First-principles data

Calculations on a Rb-on-Dy antisite (Rb_{Dy}) in Dy1 O2 Rb1 (R3̄m) with r2SCAN with HSE06 band edges (remark: further charges may be stable) yield a unpaired electrons outside 4f shells (charge -1) of 1 and a unpaired electrons outside 4f shells (charge -2) of 0.00.
With r2SCAN meta-GGA, we obtain for the (110) surface of ZrCu4Ag (F-43m) (ending in 2 Cu over ZrCu2Ag and, on the other side, ending in ZrCu2Ag over 2 Cu) a mean surface energy of 1.88 J/m² and a mean tensile surface stress averaged over directions of 1.5 N/m.
With HSE06 hybrid DFT, we obtain for a pair made of Al substituting for Zn and Cl substituting for S (Al_{Zn}–Cl_{S}) in zinc-blende ZnS (F4̄3m) (remark: Al_Zn–Cl_S(+2) is lower with its parts further apart) a binding energy (positive if they attract) (Al_Zn(+1) + Cl_S(+1) → Al_Zn–Cl_S(+2)) of -0.68 eV.
With r2SCAN+rVV10 with HSE06 band edges, we obtain for an interstitial H atom (Hᵢ) in Hg3 Mg1 S4 (P4̄3m) (at the allowed chemical potentials that minimize its formation energy) a formation energy with Fermi level at valence band top (charge +1) of -0.05 eV and a formation energy with Fermi level at valence band top (charge 0) of 1.31 eV.